Compound, Method, Remark, Dissociation energy at 0 K [eV]
vapor-phase elimination of atomic H from Ga(O)H to give GaO, ωB97M-V//ωB97X-D3(BJ), not checked against measurements, 2.93